DFT results

r2SCAN+rVV10 predicts that the ScBi3O6 (010) surface (No. 14) (thickness t = 12.3 Å) has an electron affinity of 2.99 eV.
rVV10 gives Cu substituting for Ta (site 1 of 2) in 6R-TaSe2 (R3m) (1 in 8) (remark: doubtful: the cells may differ in a second way, such as a distortion that only some of them made, so their differences needn't come from the stated change) a density of states within about 0.4 eV of the Fermi level of 0.577 states/eV per atom.
r²SCAN predicts that Pt_{Cu} in copper(I) tetracyanoborate (No. 215) (1 of 4 replaced) has a substitution energy of 2.65 eV.
HSE06 predicts that the Pt2Al3 (11-20) surface (No. 164) (thickness t = 8.4 Å) has a work function of 4.88 eV.